Computed values

r²SCAN run on cubic molybdenum (Mo) (Im-3m), (100) cleavage through a layer of interstitial H, 1 H per 4 primitive in-plane unit cells (planar density 2.52 × 10¹⁴ cm⁻²), electrically neutral cell, fracture plane between layers initially 1.58 Å apart (remark: not checked against measurements; r2SCAN probably overstates the clean faces' magnetism) finished: change in the rigid work of separation per H atom (from the pure crystal's) = -1.68 eV, peak traction (in rigid separation) = 40.0 GPa, relative change in the peak traction (from the pure crystal's) = -6.8 %